At the HSE06 hybrid DFT level, a nitrogen interstitial in beta-Si<sub>3</sub>N<sub>4</sub> (μ<sub>tot</sub>(q = +1) = 0 μB, μ<sub>tot</sub>(q = 0) = 1 μB) (remark: such energies were too low in their lab check) shows a vertical emission energy for radiative capture of an electron by the defect in charge state +1 of 3.48 eV, a vertical absorption energy for exciting an electron from the defect at charge 0 to the conduction band of 5.61 eV, a vertical luminescence energy for valence-band hole capture, initial defect charge 0 of 0.16 eV and a vertical optical transition energy for hole ionization at q = +1 of 2.29 eV.

At the r2SCAN meta-GGA level, a rhenium substitutional on hafnium in monoclinic HfO<sub>2</sub> (μ<sub>tot</sub>(q = +3) = 0 μB, μ<sub>tot</sub>(q = +2) = 1 μB) (remark: such energies were too low in their lab check) shows a vertical emission energy for radiative capture of an electron by the defect in charge state +3 of 3.04 eV.

According to DD-r2SCAN, a tungsten substitutional on hafnium in HfZrO<sub>4</sub> [Pc] (μ<sub>tot</sub>(q = +2) = 0 μB, μ<sub>tot</sub>(q = +1) = 1 μB) (remark: the host also self-traps holes; such values missed their lab check) has a vertical luminescence energy for valence-band hole capture, initial defect charge +1 of 2.34 eV and a vertical optical transition energy for hole ionization at q = +2 of 4.33 eV.

According to DD-r2SCAN, Se on O's site in alpha-Al2O3 [R-3c] (net spin 1 μB at charge +1 and 0 μB at charge 0) (remark: one charge is never the lowest (negative U); such values missed their lab check) has a vertical emission energy for radiative capture of an electron by the defect in charge state +1 of 5.53 eV, a vertical absorption energy for exciting an electron from the defect at charge 0 to the conduction band of 8.05 eV, a vertical luminescence energy for valence-band hole capture, initial defect charge 0 of 2.10 eV and a vertical optical transition energy for hole ionization at q = +1 of 4.61 eV.

At the DD-r2SCAN level, a tantalum substitutional on silicon in zinc-blende SiGe (ordered-alloy cell, spin magnetization 0 μB with defect charge +1 and 1 μB with defect charge 0, defect charge +1 taken in a metastable atomic arrangement) (remark: such values missed their lab check) shows a vertical emission energy for radiative capture of an electron by the defect in charge state +1 of 0.98 eV, a vertical absorption energy for exciting an electron from the defect at charge 0 to the conduction band of 1.04 eV, a vertical luminescence energy for valence-band hole capture, initial defect charge 0 of 0.06 eV and a vertical optical transition energy for hole ionization at q = +1 of 0.12 eV.

At the DD-r2SCAN level, a nickel substitutional on gallium in monoclinic Ga<sub>2</sub>O<sub>3</sub> (6-coordinate Ga site, mean Ga–O bond length 2.00 Å, spin-only moments 0 μB (charge +1) and 1 μB (charge 0)) (remark: a lower electronic state was found; the host also self-traps holes; such values missed their lab check) shows a vertical luminescence energy for valence-band hole capture, initial defect charge 0 of 0.21 eV and a vertical optical transition energy for hole ionization at q = +1 of 2.43 eV.

At the DD-r2SCAN level, As on N's site in wurtzite GaN [P63mc] (net spin 1 μB at charge +1 and 0 μB at charge 0) (remark: such values missed their lab check) shows a vertical emission energy for radiative capture of an electron by the defect in charge state +1 of 2.59 eV, a vertical absorption energy for exciting an electron from the defect at charge 0 to the conduction band of 3.49 eV, a vertical luminescence energy for valence-band hole capture, initial defect charge 0 of 0.20 eV and a vertical optical transition energy for hole ionization at q = +1 of 1.10 eV.

At the HSE06 hybrid DFT level, Cr on Si's site in 4H-SiC [P63mc] (on the quasi-cubic site of Si, net spin 2 μB at charge 0 and 3 μB at charge -1) (remark: such energies were too low in their lab check) shows a vertical emission energy for radiative capture of an electron by the defect in charge state 0 of 0.39 eV, a vertical absorption energy for exciting an electron from the defect at charge -1 to the conduction band of 1.18 eV, a vertical luminescence energy for valence-band hole capture, initial defect charge -1 of 1.96 eV and a vertical optical transition energy for hole ionization at q = 0 of 2.75 eV.